| Crystal | Space group | Method | Result |
|---|---|---|---|
| Ag8In2Sn | C2/m | r2SCAN meta-GGA | mean Bader basin volume (Ag) 18.4 Å³; mean Bader basin volume (In) 19.1 Å³; mean Bader basin volume (Sn) 20.7 Å³ |
| Sc2TiS4 | C2/m | r2SCAN meta-GGA | mean Bader basin volume (Sc) 10.1 Å³; mean Bader basin volume (Ti) 10.8 Å³; mean Bader basin volume (S) 26.9 Å³ |
| palladium copper telluride Pd9Cu2Te | P4/mmm | r2SCAN meta-GGA | mean Bader basin volume (Pd) 15.4 Å³; mean Bader basin volume (Cu) 11.4 Å³; mean Bader basin volume (Te) 18.3 Å³ |
| HfNa2Ge2O7 | P-1 | r2SCAN meta-GGA | mean Bader basin volume (Na) 8.9 Å³; mean Bader basin volume (Hf) 9.9 Å³; mean Bader basin volume (Ge) 7.9 Å³; mean Bader basin volume (O) 16.5 Å³ |
| CoWP2O8 | P21/m | r2SCAN+U | mean Bader basin volume (Co) 9.9 Å³; mean Bader basin volume (W) 11.7 Å³; mean Bader basin volume (P) 2.8 Å³; mean Bader basin volume (O) 14.4 Å³ |
| intermetallic ScAg2Au8 | C2/m | r2SCAN meta-GGA | mean Bader basin volume (Sc) 10.0 Å³; mean Bader basin volume (Ag) 15.7 Å³; mean Bader basin volume (Au) 19.1 Å³ |
| yttrium zirconium niobium nitride YZrNbN3 | P21/m | r2SCAN meta-GGA | mean Bader basin volume (Y) 12.4 Å³; mean Bader basin volume (Zr) 11.6 Å³; mean Bader basin volume (Nb) 12.9 Å³; mean Bader basin volume (N) 12.5 Å³ |
| intermetallic Nb2VW8 | C2/m | r2SCAN meta-GGA | mean Bader basin volume (Nb) 14.2 Å³; mean Bader basin volume (V) 10.3 Å³; mean Bader basin volume (W) 17.1 Å³ |
| intermetallic MgMo4Ir5 | P4/mmm | r2SCAN meta-GGA | mean Bader basin volume (Mg) 5.0 Å³; mean Bader basin volume (Mo) 12.5 Å³; mean Bader basin volume (Ir) 18.6 Å³ |
| yttrium scandium germanide YScGe | P-62m | r2SCAN meta-GGA | mean Bader basin volume (Y) 18.5 Å³; mean Bader basin volume (Sc) 14.7 Å³; mean Bader basin volume (Ge) 36.1 Å³ |
| Ho2FeC4 | Ibam | r2SCAN meta-GGA | mean Bader basin volume (Ho) 14.2 Å³; mean Bader basin volume (Fe) 11.2 Å³; mean Bader basin volume (C) 12.1 Å³ |
| RaLi4B2N4 | C2/c | r2SCAN meta-GGA | mean Bader basin volume (Li) 3.1 Å³; mean Bader basin volume (Ra) 28.3 Å³; mean Bader basin volume (B) 3.1 Å³; mean Bader basin volume (N) 20.9 Å³ |
| CdPSe2S | C2/m | r2SCAN+rVV10 | mean Bader basin volume (Cd) 17.5 Å³; mean Bader basin volume (P) 13.4 Å³; mean Bader basin volume (Se) 30.8 Å³; mean Bader basin volume (S) 27.6 Å³ |
| Sc2RuP | Amm2 | r2SCAN meta-GGA | mean Bader basin volume (Sc) 11.2 Å³; mean Bader basin volume (Ru) 25.2 Å³; mean Bader basin volume (P) 22.6 Å³ |
| strontium palladium zinc silicide SrPdZnSi2 | I-4m2 | r2SCAN meta-GGA | mean Bader basin volume (Sr) 17.4 Å³; mean Bader basin volume (Pd) 21.0 Å³; mean Bader basin volume (Zn) 15.1 Å³; mean Bader basin volume (Si) 19.5 Å³ |
| AgAsO3 | C2/c | r2SCAN meta-GGA | mean Bader basin volume (Ag) 18.4 Å³; mean Bader basin volume (As) 8.4 Å³; mean Bader basin volume (O) 14.9 Å³ |
| ordered CoGa0.8Al0.2 | P4/mmm | r2SCAN meta-GGA | mean Bader basin volume (Co) 13.0 Å³; mean Bader basin volume (Ga) 11.4 Å³; mean Bader basin volume (Al) 5.1 Å³ |
| copper chromium niobium sulfide Cu2Cr3NbS8 | Pmna | r2SCAN meta-GGA | mean Bader basin volume (Cu) 13.4 Å³; mean Bader basin volume (Cr) 9.7 Å³; mean Bader basin volume (Nb) 11.9 Å³; mean Bader basin volume (S) 22.2 Å³ |
| zinc metagermanate | C2/c | r2SCAN meta-GGA | mean Bader basin volume (Zn) 8.9 Å³; mean Bader basin volume (Ge) 7.8 Å³; mean Bader basin volume (O) 13.1 Å³ |
| TlNbB2O6 | Pna21 | r2SCAN meta-GGA | mean Bader basin volume (Tl) 30.0 Å³; mean Bader basin volume (Nb) 9.1 Å³; mean Bader basin volume (B) 1.6 Å³; mean Bader basin volume (O) 15.8 Å³ |
| olivine-type Ca2SiSe4 | - | r2SCAN+rVV10 | mean Bader basin volume (Ca) 14.2 Å³; mean Bader basin volume (Si) 8.4 Å³; mean Bader basin volume (Se) 39.5 Å³ |
| intermetallic CoIr4Ga3 | I4/mmm | r2SCAN meta-GGA | mean Bader basin volume (Co) 9.6 Å³; mean Bader basin volume (Ir) 17.6 Å³; mean Bader basin volume (Ga) 9.6 Å³ |
| ordered Na0.25Li0.75ZnF3 | Im-3 | r2SCAN meta-GGA | mean Bader basin volume (Na) 8.8 Å³; mean Bader basin volume (Li) 3.4 Å³; mean Bader basin volume (Zn) 8.3 Å³; mean Bader basin volume (F) 13.6 Å³ |
| zirconium platinum phosphide Zr3PtP | Cmcm | r2SCAN meta-GGA | mean Bader basin volume (Zr) 16.0 Å³; mean Bader basin volume (Pt) 29.9 Å³; mean Bader basin volume (P) 23.3 Å³ |